DFT results

With DFT (r2SCAN), we obtain for the (112) facet of SmPtGa4 [Cmcm] (remark: on (112), next to Pt) a ΔE‡_diss(CH4*, r²SCAN) of 1.49 eV, a r²SCAN barrier height E_b for dissociative chemisorption of gaseous CH4 of 1.254 eV and a r2SCAN transition-state energy for CH4 dissociation of 1.25 eV. Calculations on the (110) facet of Ta2MoIr [Fm-3m] with DFT (r2SCAN) (remark: on (110), next to Ta) yield a ΔE‡_diss(CH4*, r²SCAN) of 0.64 eV, a r²SCAN barrier height E_b for dissociative chemisorption of gaseous CH4 of 0.507 eV and a r2SCAN transition-state energy for CH4 dissociation of 0.51 eV. With DFT (r2SCAN), we obtain for the (001) facet of strontium dioxide [I4/mmm] (remark: on (001), nearest to O) a ΔE‡_diss(CH4*, r²SCAN) of 1.90 eV, a r²SCAN barrier height E_b for dissociative chemisorption of gaseous CH4 of 1.787 eV and a r2SCAN transition-state energy for CH4 dissociation of 1.79 eV. Calculations on the (10-10) surface of SmPt2Zn3 [P6/mmm] with DFT (r2SCAN) (remark: on the SmZn side of (10−10), C next to Sm, H to Sm and Zn) yield a ΔE‡_diss(CH4*, r²SCAN) of 1.01 eV, a r²SCAN barrier height E_b for dissociative chemisorption of gaseous CH4 of 0.834 eV and a r2SCAN transition-state energy for CH4 dissociation of 0.83 eV.